Simulation summary

Boltzmann equation in r2SCAN+rVV10 run on ordered CsHg0.75Zn0.25GaTe3 (C2/c, no. 15), temperature: 300 finished: mean lattice thermal conductivity at 300 K by the Boltzmann equation in r2SCAN = 0.34 W/(m K), lattice thermal conductivity in its worst direction at 300 K by the Boltzmann equation in r2SCAN = 0.22 W/(m K), ratio of the best direction's lattice thermal conductivity to the worst's at 300 K by the Boltzmann equation in r2SCAN = 1.99, mean width of the phonons, as a share of their frequency, in r2SCAN with dispersion forces at 300 K = 4.2 %, share of the lattice thermal conductivity that is tunnelling between modes in r2SCAN with dispersion forces at 300 K = 38 %
Boltzmann equation in r2SCAN run on Tl2Ca2Pb2Mg3Ge4S16 (I-42d, no. 122), temperature: 300 finished: mean lattice thermal conductivity at 300 K by the Boltzmann equation in r2SCAN = 0.42 W/(m K), lattice thermal conductivity in its worst direction at 300 K by the Boltzmann equation in r2SCAN = 0.41 W/(m K), ratio of the best direction's lattice thermal conductivity to the worst's at 300 K by the Boltzmann equation in r2SCAN = 1.08, mean width of the phonons, as a share of their frequency, in r2SCAN at 300 K = 5.7 %, share of the lattice thermal conductivity that is tunnelling between modes in r2SCAN at 300 K = 69 %
Boltzmann equation in r2SCAN+rVV10 run on Se2S (C2), temperature: 300 (remark: relaxed again to a volume 9% smaller than its try's) finished: mean lattice thermal conductivity at 300 K by the Boltzmann equation in r2SCAN = 1.82 W/(m K), lattice thermal conductivity in its worst direction at 300 K by the Boltzmann equation in r2SCAN = 0.68 W/(m K), ratio of the best direction's lattice thermal conductivity to the worst's at 300 K by the Boltzmann equation in r2SCAN = 5.70, mean width of the phonons, as a share of their frequency, at 300 K by the Boltzmann equation in r2SCAN = 2.93 %, share of the lattice thermal conductivity that is tunnelling between modes at 300 K by the Boltzmann equation in r2SCAN = 2.64 %
Boltzmann equation in r2SCAN run on LaY3O6 (Ia-3, no. 206), temperature: 300 finished: mean lattice thermal conductivity at 300 K by the Boltzmann equation in r2SCAN = 6.96 W/(m K), lattice thermal conductivity in r2SCAN at 300 K in the worst direction = 7.00 W/(m K), ratio of the best direction's lattice thermal conductivity to the worst's at 300 K by the Boltzmann equation in r2SCAN = 1.00, mean width of the phonons, as a share of their frequency, at 300 K by the Boltzmann equation in r2SCAN = 1.70 %, share of the lattice thermal conductivity that is tunnelling between modes at 300 K by the Boltzmann equation in r2SCAN = 9.00 %
Boltzmann equation in r2SCAN run on delafossite AuAlO2 (R-3m, no. 166), temperature: 300 finished: mean lattice thermal conductivity at 300 K by the Boltzmann equation in r2SCAN = 38.66 W/(m K), lattice thermal conductivity in its worst direction at 300 K by the Boltzmann equation in r2SCAN = 34.98 W/(m K), ratio of the best direction's lattice thermal conductivity to the worst's at 300 K by the Boltzmann equation in r2SCAN = 1.16, mean width of the phonons, as a share of their frequency, at 300 K by the Boltzmann equation in r2SCAN = 0.79 %, share of the lattice thermal conductivity that is tunnelling between modes at 300 K by the Boltzmann equation in r2SCAN = 0.39 %
Boltzmann equation in r2SCAN run on LaBeB3O7 (Pc, no. 7), temperature: 300 finished: mean lattice thermal conductivity at 300 K by the Boltzmann equation in r2SCAN = 9.42 W/(m K), lattice thermal conductivity in its worst direction at 300 K by the Boltzmann equation in r2SCAN = 7.60 W/(m K), ratio of the best direction's lattice thermal conductivity to the worst's at 300 K by the Boltzmann equation in r2SCAN = 1.42, mean width of the phonons, as a share of their frequency, at 300 K by the Boltzmann equation in r2SCAN = 0.84 %, share of the lattice thermal conductivity that is tunnelling between modes at 300 K by the Boltzmann equation in r2SCAN = 4.24 %
Boltzmann equation in r2SCAN run on ZnGaAlGeN4 (I-4), temperature: 300 finished: mean lattice thermal conductivity at 300 K by the Boltzmann equation in r2SCAN = 70.43 W/(m K), lattice thermal conductivity in r2SCAN at 300 K in the worst direction = 68.3 W/(m K), ratio of the best direction's lattice thermal conductivity to the worst's at 300 K by the Boltzmann equation in r2SCAN = 1.09, mean width of the phonons, as a share of their frequency, at 300 K by the Boltzmann equation in r2SCAN = 0.45 %, share of the lattice thermal conductivity that is tunnelling between modes at 300 K by the Boltzmann equation in r2SCAN = 0.14 %
Boltzmann equation in r2SCAN run on MgSi9C9 (P3m1, no. 156), temperature: 300 finished: mean lattice thermal conductivity at 300 K by the Boltzmann equation in r2SCAN = 102.24 W/(m K), lattice thermal conductivity in its worst direction at 300 K by the Boltzmann equation in r2SCAN = 45.15 W/(m K), ratio of the best direction's lattice thermal conductivity to the worst's at 300 K by the Boltzmann equation in r2SCAN = 2.90, mean width of the phonons, as a share of their frequency, at 300 K by the Boltzmann equation in r2SCAN = 0.22 %, share of the lattice thermal conductivity that is tunnelling between modes at 300 K by the Boltzmann equation in r2SCAN = 0.22 %
Boltzmann equation in r2SCAN+rVV10 run on KTlCdSe3 (Cc, no. 9), temperature: 300 finished: mean lattice thermal conductivity at 300 K by the Boltzmann equation in r2SCAN = 0.51 W/(m K), lattice thermal conductivity in its worst direction at 300 K by the Boltzmann equation in r2SCAN = 0.29 W/(m K), ratio of the best direction's lattice thermal conductivity to the worst's at 300 K by the Boltzmann equation in r2SCAN = 2.18, mean width of the phonons, as a share of their frequency, in r2SCAN with dispersion forces at 300 K = 3.9 %, share of the lattice thermal conductivity that is tunnelling between modes in r2SCAN with dispersion forces at 300 K = 32 %
Boltzmann equation in r2SCAN run on Li8ZrW6N12 (C2/m, no. 12), temperature: 300 finished: mean lattice thermal conductivity at 300 K by the Boltzmann equation in r2SCAN = 32.39 W/(m K), lattice thermal conductivity in r2SCAN at 300 K in the worst direction = 5.66 W/(m K), ratio of the lattice thermal conductivity in r2SCAN at 300 K in the best direction to that in the worst = 8.4, mean width of the phonons, as a share of their frequency, in r2SCAN at 300 K = 0.5 %
Boltzmann equation in r2SCAN run on Si3(BO3)4 (I-43d), temperature: 300 finished: mean lattice thermal conductivity at 300 K by the Boltzmann equation in r2SCAN = 1.34 W/(m K), lattice thermal conductivity in r2SCAN at 300 K in the worst direction = 1.30 W/(m K), ratio of the best direction's lattice thermal conductivity to the worst's at 300 K by the Boltzmann equation in r2SCAN = 1.00, mean width of the phonons, as a share of their frequency, at 300 K by the Boltzmann equation in r2SCAN = 5.03 %, share of the lattice thermal conductivity that is tunnelling between modes at 300 K by the Boltzmann equation in r2SCAN = 42.68 %
Boltzmann equation in r2SCAN run on MgHgAs8 (P21), temperature: 300 finished: mean lattice thermal conductivity at 300 K by the Boltzmann equation in r2SCAN = 0.62 W/(m K), lattice thermal conductivity in its worst direction at 300 K by the Boltzmann equation in r2SCAN = 0.53 W/(m K), ratio of the best direction's lattice thermal conductivity to the worst's at 300 K by the Boltzmann equation in r2SCAN = 1.28, mean width of the phonons, as a share of their frequency, at 300 K by the Boltzmann equation in r2SCAN = 2.91 %, share of the lattice thermal conductivity that is tunnelling between modes at 300 K by the Boltzmann equation in r2SCAN = 20.44 %
Boltzmann equation in r2SCAN run on CoAlO3 (R3c, no. 161), temperature: 300 finished: mean lattice thermal conductivity at 300 K by the Boltzmann equation in r2SCAN = 60.37 W/(m K), lattice thermal conductivity in r2SCAN at 300 K in the worst direction = 56.3 W/(m K), ratio of the best direction's lattice thermal conductivity to the worst's at 300 K by the Boltzmann equation in r2SCAN = 1.22, mean width of the phonons, as a share of their frequency, at 300 K by the Boltzmann equation in r2SCAN = 0.40 %, share of the lattice thermal conductivity that is tunnelling between modes at 300 K by the Boltzmann equation in r2SCAN = 0.00 %
Boltzmann equation in r2SCAN+rVV10 run on MgBe4S5 (P2_1, no. 4), temperature: 300 finished: mean lattice thermal conductivity at 300 K by the Boltzmann equation in r2SCAN = 28.90 W/(m K), lattice thermal conductivity in r2SCAN with dispersion forces at 300 K in the worst direction = 26.5 W/(m K), ratio of the best direction's lattice thermal conductivity to the worst's at 300 K by the Boltzmann equation in r2SCAN = 1.23, mean width of the phonons, as a share of their frequency, at 300 K by the Boltzmann equation in r2SCAN = 0.56 %, share of the lattice thermal conductivity that is tunnelling between modes at 300 K by the Boltzmann equation in r2SCAN = 1.08 %
Boltzmann equation in r2SCAN run on Ag5Mn4Ga5CrTe15 (Cm, no. 8), temperature: 300 (remark: without scattering by spins) finished: mean lattice thermal conductivity at 300 K by the Boltzmann equation in r2SCAN = 1.19 W/(m K), lattice thermal conductivity in its worst direction at 300 K by the Boltzmann equation in r2SCAN = 0.93 W/(m K), ratio of the best direction's lattice thermal conductivity to the worst's at 300 K by the Boltzmann equation in r2SCAN = 1.44
Boltzmann equation in r2SCAN run on LiCu2TaS4 (P-42m, no. 111), temperature: 300 finished: mean lattice thermal conductivity at 300 K by the Boltzmann equation in r2SCAN = 5.06 W/(m K), lattice thermal conductivity in r2SCAN at 300 K in the worst direction = 2.00 W/(m K), ratio of the lattice thermal conductivity in r2SCAN at 300 K in the best direction to that in the worst = 3.3, mean width of the phonons, as a share of their frequency, in r2SCAN at 300 K = 3.4 %, share of the lattice thermal conductivity that is tunnelling between modes at 300 K by the Boltzmann equation in r2SCAN = 2.25 %
Boltzmann equation in r2SCAN run on ordered Ga0.5Al0.5BO3 (R-3, no. 148), temperature: 300, grain: 20 finished: mean lattice thermal conductivity at 300 K by the Boltzmann equation in r2SCAN = 20.79 W/(m K), lattice thermal conductivity in its worst direction at 300 K by the Boltzmann equation in r2SCAN = 19.62 W/(m K), ratio of the best direction's lattice thermal conductivity to the worst's at 300 K by the Boltzmann equation in r2SCAN = 1.09, mean width of the phonons, as a share of their frequency, at 300 K by the Boltzmann equation in r2SCAN = 0.82 %, share of the lattice thermal conductivity that is tunnelling between modes at 300 K by the Boltzmann equation in r2SCAN = 1.65 %, mean lattice thermal conductivity in r2SCAN at 300 K in grains of 20 nm = 7.6 W/(m K)
Boltzmann equation in r2SCAN run on PbThTe3 (Fddd, no. 70), temperature: 300 finished: mean lattice thermal conductivity at 300 K by the Boltzmann equation in r2SCAN = 0.63 W/(m K), lattice thermal conductivity in its worst direction at 300 K by the Boltzmann equation in r2SCAN = 0.47 W/(m K), ratio of the best direction's lattice thermal conductivity to the worst's at 300 K by the Boltzmann equation in r2SCAN = 1.65, mean width of the phonons, as a share of their frequency, at 300 K by the Boltzmann equation in r2SCAN = 3.28 %, share of the lattice thermal conductivity that is tunnelling between modes at 300 K by the Boltzmann equation in r2SCAN = 15.70 %
Boltzmann equation in r2SCAN run on NaMgAlAs2 (P2/m), temperature: 300 finished: mean lattice thermal conductivity at 300 K by the Boltzmann equation in r2SCAN = 3.19 W/(m K), lattice thermal conductivity in its worst direction at 300 K by the Boltzmann equation in r2SCAN = 1.25 W/(m K), ratio of the best direction's lattice thermal conductivity to the worst's at 300 K by the Boltzmann equation in r2SCAN = 3.80, mean width of the phonons, as a share of their frequency, at 300 K by the Boltzmann equation in r2SCAN = 2.07 %, share of the lattice thermal conductivity that is tunnelling between modes at 300 K by the Boltzmann equation in r2SCAN = 4.50 %
Boltzmann equation in r2SCAN run on Mg2Si2C2O3 (P-3m1), temperature: 300, grain: 20 finished: mean lattice thermal conductivity at 300 K by the Boltzmann equation in r2SCAN = 41.57 W/(m K), lattice thermal conductivity in its worst direction at 300 K by the Boltzmann equation in r2SCAN = 27.61 W/(m K), ratio of the best direction's lattice thermal conductivity to the worst's at 300 K by the Boltzmann equation in r2SCAN = 1.76, mean width of the phonons, as a share of their frequency, at 300 K by the Boltzmann equation in r2SCAN = 0.50 %, share of the lattice thermal conductivity that is tunnelling between modes at 300 K by the Boltzmann equation in r2SCAN = 1.00 %, mean lattice thermal conductivity in r2SCAN at 300 K in grains of 20 nm = 16.1 W/(m K)
Boltzmann equation in r2SCAN+rVV10 run on NaAlTe3 (Pnma, no. 62), temperature: 300 finished: mean lattice thermal conductivity at 300 K by the Boltzmann equation in r2SCAN = 1.17 W/(m K), lattice thermal conductivity in its worst direction at 300 K by the Boltzmann equation in r2SCAN = 0.70 W/(m K), ratio of the best direction's lattice thermal conductivity to the worst's at 300 K by the Boltzmann equation in r2SCAN = 2.27, mean width of the phonons, as a share of their frequency, at 300 K by the Boltzmann equation in r2SCAN = 3.46 %, share of the lattice thermal conductivity that is tunnelling between modes at 300 K by the Boltzmann equation in r2SCAN = 8.48 %
Boltzmann equation in r2SCAN run on CaZn2As2 (P-3m1, no. 164), temperature: 300 finished: mean lattice thermal conductivity at 300 K by the Boltzmann equation in r2SCAN = 4.65 W/(m K), lattice thermal conductivity in its worst direction at 300 K by the Boltzmann equation in r2SCAN = 3.33 W/(m K), ratio of the best direction's lattice thermal conductivity to the worst's at 300 K by the Boltzmann equation in r2SCAN = 1.60, mean width of the phonons, as a share of their frequency, at 300 K by the Boltzmann equation in r2SCAN = 2.14 %, share of the lattice thermal conductivity that is tunnelling between modes at 300 K by the Boltzmann equation in r2SCAN = 3.36 %
Boltzmann equation in r2SCAN run on KBaBiUO7 (Imma, no. 74), temperature: 300 finished: mean lattice thermal conductivity at 300 K by the Boltzmann equation in r2SCAN = 1.88 W/(m K), lattice thermal conductivity in its worst direction at 300 K by the Boltzmann equation in r2SCAN = 1.62 W/(m K), ratio of the best direction's lattice thermal conductivity to the worst's at 300 K by the Boltzmann equation in r2SCAN = 1.30, mean width of the phonons, as a share of their frequency, at 300 K by the Boltzmann equation in r2SCAN = 4.41 %, share of the lattice thermal conductivity that is tunnelling between modes at 300 K by the Boltzmann equation in r2SCAN = 23.58 %
Boltzmann equation in r2SCAN run on HgBe4Te5 (I-4m2, no. 119), temperature: 300 finished: mean lattice thermal conductivity at 300 K by the Boltzmann equation in r2SCAN = 4.18 W/(m K), lattice thermal conductivity in r2SCAN at 300 K in the worst direction = 1.40 W/(m K), ratio of the lattice thermal conductivity in r2SCAN at 300 K in the best direction to that in the worst = 4, mean width of the phonons, as a share of their frequency, in r2SCAN at 300 K = 1.5 %, share of the lattice thermal conductivity that is tunnelling between modes at 300 K by the Boltzmann equation in r2SCAN = 2.82 %
Boltzmann equation in r2SCAN run on ThOs4As10P2 (C2/m, no. 12), temperature: 300 finished: mean lattice thermal conductivity at 300 K by the Boltzmann equation in r2SCAN = 5.79 W/(m K), lattice thermal conductivity in its worst direction at 300 K by the Boltzmann equation in r2SCAN = 5.28 W/(m K), ratio of the best direction's lattice thermal conductivity to the worst's at 300 K by the Boltzmann equation in r2SCAN = 1.24, mean width of the phonons, as a share of their frequency, at 300 K by the Boltzmann equation in r2SCAN = 0.70 %, share of the lattice thermal conductivity that is tunnelling between modes at 300 K by the Boltzmann equation in r2SCAN = 2.28 %
Boltzmann equation in r2SCAN run on ZrNb3O6 (R-3, no. 148), temperature: 300, grain: 50 finished: mean lattice thermal conductivity at 300 K by the Boltzmann equation in r2SCAN = 12.27 W/(m K), lattice thermal conductivity in its worst direction at 300 K by the Boltzmann equation in r2SCAN = 11.49 W/(m K), ratio of the best direction's lattice thermal conductivity to the worst's at 300 K by the Boltzmann equation in r2SCAN = 1.20, mean width of the phonons, as a share of their frequency, at 300 K by the Boltzmann equation in r2SCAN = 0.95 %, share of the lattice thermal conductivity that is tunnelling between modes at 300 K by the Boltzmann equation in r2SCAN = 1.97 %, mean lattice thermal conductivity in r2SCAN at 300 K in grains of 50 nm = 4.2 W/(m K)
Boltzmann equation in r2SCAN run on rutile HfO2, temperature: 300 finished: mean lattice thermal conductivity at 300 K by the Boltzmann equation in r2SCAN = 26.40 W/(m K), lattice thermal conductivity in its worst direction at 300 K by the Boltzmann equation in r2SCAN = 22.38 W/(m K), ratio of the best direction's lattice thermal conductivity to the worst's at 300 K by the Boltzmann equation in r2SCAN = 1.54, mean width of the phonons, as a share of their frequency, at 300 K by the Boltzmann equation in r2SCAN = 1.42 %, share of the lattice thermal conductivity that is tunnelling between modes at 300 K by the Boltzmann equation in r2SCAN = 0.80 % [measured: HfO2 (monoclinic, P21/c): thermal conductivity 1.14 W/(m K)]
Boltzmann equation in r2SCAN+rVV10 run on AgCuBeSnTe4 (I-4, no. 82), temperature: 300 finished: mean lattice thermal conductivity at 300 K by the Boltzmann equation in r2SCAN = 4.17 W/(m K), lattice thermal conductivity in its worst direction at 300 K by the Boltzmann equation in r2SCAN = 3.66 W/(m K), ratio of the best direction's lattice thermal conductivity to the worst's at 300 K by the Boltzmann equation in r2SCAN = 1.21, mean width of the phonons, as a share of their frequency, at 300 K by the Boltzmann equation in r2SCAN = 1.66 %, share of the lattice thermal conductivity that is tunnelling between modes at 300 K by the Boltzmann equation in r2SCAN = 1.45 %
Boltzmann equation in r2SCAN+rVV10 run on ordered Ge0.8Si0.2Te (R3m, no. 160), temperature: 300 finished: mean lattice thermal conductivity at 300 K by the Boltzmann equation in r2SCAN = 2.83 W/(m K), lattice thermal conductivity in its worst direction at 300 K by the Boltzmann equation in r2SCAN = 1.54 W/(m K), ratio of the best direction's lattice thermal conductivity to the worst's at 300 K by the Boltzmann equation in r2SCAN = 2.25, mean width of the phonons, as a share of their frequency, at 300 K by the Boltzmann equation in r2SCAN = 1.71 %, share of the lattice thermal conductivity that is tunnelling between modes at 300 K by the Boltzmann equation in r2SCAN = 8.85 %
Boltzmann equation in r2SCAN+rVV10 run on Er2HfS5 (C2/m, no. 12), temperature: 300 finished: mean lattice thermal conductivity at 300 K by the Boltzmann equation in r2SCAN = 5.65 W/(m K), lattice thermal conductivity in r2SCAN with dispersion forces at 300 K in the worst direction = 2.10 W/(m K), ratio of the lattice thermal conductivity in r2SCAN with dispersion forces at 300 K in the best direction to that in the worst = 4, mean width of the phonons, as a share of their frequency, in r2SCAN with dispersion forces at 300 K = 1.9 %, share of the lattice thermal conductivity that is tunnelling between modes at 300 K by the Boltzmann equation in r2SCAN = 2.00 %
Boltzmann equation in r2SCAN+rVV10 run on Ga2Te5 (C2/m, no. 12), temperature: 300 finished: mean lattice thermal conductivity at 300 K by the Boltzmann equation in r2SCAN = 2.84 W/(m K), lattice thermal conductivity in its worst direction at 300 K by the Boltzmann equation in r2SCAN = 0.81 W/(m K), ratio of the best direction's lattice thermal conductivity to the worst's at 300 K by the Boltzmann equation in r2SCAN = 7.59, mean width of the phonons, as a share of their frequency, at 300 K by the Boltzmann equation in r2SCAN = 2.05 %, share of the lattice thermal conductivity that is tunnelling between modes at 300 K by the Boltzmann equation in r2SCAN = 2.01 %
Boltzmann equation in r2SCAN run on Li2Zn3Ge3P4S4 (P-4, no. 81), temperature: 300 finished: mean lattice thermal conductivity at 300 K by the Boltzmann equation in r2SCAN = 14.02 W/(m K), lattice thermal conductivity in r2SCAN at 300 K in the worst direction = 5.54 W/(m K), ratio of the lattice thermal conductivity in r2SCAN at 300 K in the best direction to that in the worst = 3.3, mean width of the phonons, as a share of their frequency, in r2SCAN at 300 K = 0.9 %, share of the lattice thermal conductivity that is tunnelling between modes at 300 K by the Boltzmann equation in r2SCAN = 1.15 %